Computed values

graphite (C) [P63/mmc, hexagonal], substitutional Si (SiC) (site 1 of 2), 1 in 36 | DFT-LDA (remark: doubtful: it includes the strain energy of another functional's geometry) | ΔE_sub 3.97 eV
MgZn3O4 [I-42m], neutral Mg-on-Zn antisite (site 1 of 2), under +2.4% of biaxial strain in the (001) plane, 32-atom cell | GGA-PBEsol | average nearest-neighbor outward relaxation at the defect site -0.010 angstrom | greatest distance moved by any host atom 0.013 angstrom
wurtzite Si0.5Ge0.5(11-20) slab [P63mc, hexagonal], 7.8 Å film, hydrogen-capped | HSE | calculated minimum direct band gap 2.859 eV
R-phase BiFeO3 | r²SCAN (remark: not the ground state) | calculated band gap 0.88 eV